First-principles data

compound	symmetry	system	functional	result
Co2La2S5	Pnma	-	r2SCAN+rVV10	V/N 21.2 Å³/atom
CoZn	Pmma	-	r²SCAN	ΔEf 0.03 eV per atom
RuCo5Y4	C2	double counting: fixed, bands: r2scan, kelvin: 600	r2SCAN+DMFT at 600 K with a fixed double counting	magnetic-ion share of the DMFT DOS at the gap edge where that share is smaller (0 if gapless or if a wide band sets the gap) 0.00 %
V2W2O9	R-3c	-	HSE06	calculated direct gap Eg^dir 0.78 eV